Simulation summary

| formula | symmetry | system | functional | remark | Zr 3d core-level binding energy shift from the defect-free crystal [eV] |
|---|---|---|---|---|---|
| monoclinic ZrO2 | P21/c | Pb on Zr's site, charge -2, atom: Zr with 7 O at 1.96 to 2.28 Å, 4.0 Å from the defect | PBEsol ΔSCF on r2SCAN geometries | such values missed their lab check, which had only other elements | -0.59 |